Computed values

Calculations on Ga2Si4O11 (P-1) with rVV10 (remark: doubtful) yield a directionally averaged hole effective mass (harmonic mean) of 5.137 m0.

Calculations on KRbGa2F6 (P1) with r2SCAN (remark: doubtful) yield a directionally averaged hole effective mass (harmonic mean) of 5.116 m0.

Calculations on orthorhombic BaGe2F6 (Immm) with r²SCAN+rVV10 yield a directionally averaged hole effective mass (harmonic mean) of 1.817 m0.

With AM05, we obtain for orthorhombic In2Al3As3Sb2 (Imm2) a directionally averaged hole effective mass (harmonic mean) of 0.105 m0.

With vdW-DF3-opt1, we obtain for trigonal ZrSn2O6 (P-31m) (remark: doubtful) a directionally averaged hole effective mass (harmonic mean) of 1.236 m0.

With r2SCAN, we obtain for orthorhombic Rb2Na2HfS4 (C222) a directionally averaged hole effective mass (harmonic mean) of 1.744 m0.

With r²SCAN+rVV10, we obtain for trigonal RaPbSO6 (P312) (remark: doubtful) a directionally averaged hole effective mass (harmonic mean) of 5.092 m0.

Calculations on tetragonal B5N4As (I-4) with r2SCAN yield a directionally averaged hole effective mass (harmonic mean) of 0.570 m0.